DFT results

Task: estimate the DFT-PBEsol result for scandium niobate (ScNbO4) [P-4m2] (remark: doubtful).
Answer: average electron effective mass 0.60 m_e

Task: estimate the DFT (LDA) result for Mg4 O7 Zn3 [R-3m] (under uniaxial strain of +2.25% in the [0001] direction).
Answer: average electron effective mass 0.28 m_e

Q: What does DFT-PBE give for Bi1 La1 O6 Sc2 [P3m1] (pressure: 7.5 GPa)?
A: The average electron effective mass is 0.75 m_e.

Task: estimate the DFT-PBEsol result for Ge1 Mg2 O6 Ti1 [R3] (under uniaxial strain of +1.6% in the [0001] direction).
Answer: average electron effective mass 1.35 m_e

Task: estimate the DFT-r2SCAN result for TaNbV2O10 [Pm] (+3.38% shear strain between [010] and [100]) (remark: doubtful).
Answer: average electron effective mass 2.70 m_e

Task: estimate the PBE+U result for layered Li2MnO3 [C2/m] (+1.6% uniaxial strain along [010], other dimensions held) (remark: doubtful).
Answer: average electron effective mass 2.81 m_e

Task: estimate the DFT-PBEsol result for Cd1 N2 [Pna2_1].
Answer: average electron effective mass 1.18 m_e

Task: estimate the TASK result for Pb1 Se1 Te1 Zn1 [R3m].
Answer: average electron effective mass 0.55 m_e

Task: estimate the DFT (LDA) result for Ge2 N2 O1 [Cmc2_1].
Answer: average electron effective mass 0.37 m_e

Q: What does DFT-PBEsol give for CSi2O6 [C222] (at 2 GPa)?
A: The average electron effective mass is 0.55 m_e.

Q: What does DFT-r2SCAN give for ordered Hf0.5Ti0.5O2 [Cm] (remark: doubtful)?
A: The average electron effective mass is 8.28 m_e.

Task: estimate the revPBE+D3(BJ) result for NaP2BiSe6 [P21] (+1% biaxial strain in the (001) plane).
Answer: average electron effective mass 1.13 m_e

Task: estimate the DFT-PBEsol result for ordered Mg0.5Cd0.5Sn0.5Ge0.5O3 [R3] ((0001) plane strained biaxially by -3%).
Answer: average electron effective mass 0.24 m_e

Task: estimate the GFN1-xTB (tight binding) result for ordered Si0.5Ge0.5 [P2_1/m] (under biaxial strain of +2% in the (001) plane, other dimensions fixed) (remark: doubtful: the gap is so narrow that the bands may be inverted).
Answer: average electron effective mass 0.20 m_e

Q: What does DFT-r2SCAN give for La1 N1 O2 Zr1 [Pmma]?
A: The average electron effective mass is 0.55 m_e.

Q: What does WC give for Be3 Mg3 S8 Zn2 [C2/m]?
A: The average electron effective mass is 0.63 m_e.